Computed values

adsorbed AlI$_3$ on alpha-cristobalite SiO$_2$(101), 4.9 single SiOH/nm², non-dissociative adsorption, θ = 0.61 nm⁻² / r2SCAN+rVV10 / shortest bond from adsorbate Al to surface O: 1.86 Å / shortest hydrogen bond (O-H···I, from the surface's H to the acceptor): 2.76 Å / largest change in Al-I bond length on adsorption: 0.087 Å
low-density a-InGaZnO$_4$ (ρ = 5.24 g/cm³), O atom (bonded to 3 In and 1 Zn; 1.90 Å from the defect) at interstitial H (charge -1; as a hydroxyl; nearest metals Zn at 2.5 Å, In at 2.5 Å, In at 2.6 Å, Zn at 2.6 Å and In at 3.6 Å) / LAK on r2SCAN geometries (remark: such values missed their lab check; a learned potential made the glass; metals trap two of the electrons, and in HSE06 such forms are almost never as stable as charge +1; includes a lasting rearrangement of the glass) / quadrupole coupling C_Q of ¹⁷O: 1.94 MHz